crystal, symmetry, system, method, theoretical band-gap energy [eV], experimental value
delta-AuSn, P63/mmc, "(10-10) surface, 3.8 Å film", PBE+D3(BJ), 0.00, "bulk AuSn (B8_1, P63/mmc): band gap 0 eV (a metal, no gap)"